First-principles data

1. YPdAs (P63mc): DFT-r2SCAN plasma frequency 1.02 eV, rms Fermi velocity 2.59 ×10⁵ m/s, resistivity times mean free path 173 ×10⁻¹⁶ Ω m², lowest plasma frequency 0.71 eV, highest plasma frequency 1.15 eV, resistivity times mean free path along best axis 153 ×10⁻¹⁶ Ω m²
2. BaCaLa$_2$Rh (P4/mmm, tetragonal): DFT-r2SCAN plasma frequency 2.48 eV, rms Fermi velocity 3.19 ×10⁵ m/s, resistivity times mean free path 26.9 ×10⁻¹⁶ Ω m², lowest plasma frequency 2.20 eV, highest plasma frequency 2.62 eV, resistivity times mean free path along best axis 25.1 ×10⁻¹⁶ Ω m²
3. Co$_2$CuSnGe (Pmma, orthorhombic): DFT-r2SCAN plasma frequency 4.39 eV, rms Fermi velocity 4.80 ×10⁵ m/s, resistivity times mean free path 12.7 ×10⁻¹⁶ Ω m², lowest plasma frequency 3.11 eV, highest plasma frequency 6.02 eV, resistivity times mean free path along best axis 6.71 ×10⁻¹⁶ Ω m²
4. Rb4Pu3HfSe8 (R-3m): r2SCAN+rVV10 plasma frequency 0.43 eV, rms Fermi velocity 0.62 ×10⁵ m/s, resistivity times mean free path 207 ×10⁻¹⁶ Ω m², lowest plasma frequency 0.28 eV, highest plasma frequency 0.48 eV, resistivity times mean free path along best axis 157 ×10⁻¹⁶ Ω m²
5. HfNiIrGa (I-4m2, tetragonal): DFT-r2SCAN plasma frequency 2.09 eV, rms Fermi velocity 2.67 ×10⁵ m/s, resistivity times mean free path 34.6 ×10⁻¹⁶ Ω m², lowest plasma frequency 1.80 eV, highest plasma frequency 2.58 eV, resistivity times mean free path along best axis 23.2 ×10⁻¹⁶ Ω m²
6. SrAg$_6$Sn$_6$ (Immm, orthorhombic): DFT-r2SCAN plasma frequency 4.74 eV, rms Fermi velocity 7.70 ×10⁵ m/s, resistivity times mean free path 18.0 ×10⁻¹⁶ Ω m², lowest plasma frequency 4.20 eV, highest plasma frequency 5.10 eV, resistivity times mean free path along best axis 15.6 ×10⁻¹⁶ Ω m²
7. MgPdTe (F-43m, cubic): DFT-r2SCAN plasma frequency 0.60 eV, rms Fermi velocity 3.15 ×10⁵ m/s, resistivity times mean free path 462 ×10⁻¹⁶ Ω m²
8. Sc$_3$Ge$_2$ (P4/mbm, tetragonal): DFT-r2SCAN plasma frequency 3.04 eV, rms Fermi velocity 2.81 ×10⁵ m/s, resistivity times mean free path 16.3 ×10⁻¹⁶ Ω m², lowest plasma frequency 1.89 eV, highest plasma frequency 3.48 eV, resistivity times mean free path along best axis 12.5 ×10⁻¹⁶ Ω m²